Calculated properties

NaBiO₂ (space group #15)
functional: r²SCAN+D3
total width of the hyperbolic ranges: 392 cm⁻¹
lowest optical vibration: 78 cm⁻¹

bismuth orthoniobate (space group #4)
functional: r²SCAN+D3
total width of the hyperbolic ranges: 667 cm⁻¹
lowest optical vibration: 47 cm⁻¹

rhombohedral NdOF (space group R-3m)
functional: PBEsol+D3
total width of the hyperbolic ranges: 189 cm⁻¹
lowest optical vibration: 104 cm⁻¹

tetragonal scheelite BiVO4 (space group I41/a)
functional: r²SCAN+D3
total width of the hyperbolic ranges: 215 cm⁻¹
lowest optical vibration: 64 cm⁻¹